LuTaN₂O (No. 14) / PBEsol / hole mass (harmonic mean over directions) 1.382 m_e
fcc In / M06-SX / calculated band gap 0.0 eV [observed: In (phase not stated): band gap = 0 eV (a metal, no gap)]
LaTi₂B₂ (No. 139) / r2SCAN / density of states within about 0.2 eV of the Fermi level 0.612 states/eV per atom
PbFI, sheet / PBEsol (remark: without LO-TO splitting) / highest zone-center phonon frequency 330 cm⁻¹
ScPd₂Cd (No. 225) / r2SCAN / density 8.860 g/cm³ / mean distance to the nearest neighbour 2.825 Å / lattice constant a 6.523 Å / mean distance from the Cd site to its 8 nearest neighbours 2.825 Å
NbWGe₂Si₂ (No. 12), ε_biax = -0.8% in the (001) plane / LDA / calculated band gap 0.0 eV
Mg2CdBr6 (C2/m) / rev-vdW-DF2 / calculated band gap 3.1 eV
C₄H₆I₂N₂Zn (No. 63), pressure: 8 GPa / HSE06+D3 / calculated band gap 4.0 eV
HfAlNbN3 (P-3m1), P-3m1 order with 33% unlike pairs / PBEsol / calculated band gap 0.0 eV
MoCo (No. 221) / r2SCAN (remark: not the ground state) / density 9.558 g/cm³ / mean distance to the nearest neighbour 2.595 Å / lattice constant a 2.997 Å / mean distance from the Mo site to its 8 nearest neighbours 2.595 Å
CoPd₂PtTe₆ (No. 148), pressure: 1.5 GPa / r²SCAN+rVV10 / calculated band gap 0.0 eV
Li7Nb12S24 (P-1) / HSE06 / density of states within about 0.4 eV of the Fermi level 0.288 states/eV per atom
HfFePtSi₂ (No. 119) / r²SCAN-L / formation energy -0.6 eV per atom
PtHg₅ (No. 189) / LDA / density of states within about 0.2 eV of the Fermi level 0.338 states/eV per atom
TiVO₄ (No. 65) / r2SCAN / density of states within about 0.4 eV of the Fermi level 0.381 states/eV per atom / spin polarisation near the Fermi level 99.49 % / largest spin moment on one atom 1.015 μB
TiNi₂Si₆ (No. 164), ε_biax = -1% in the (0001) plane / r2SCAN / volume 14 Å³ per atom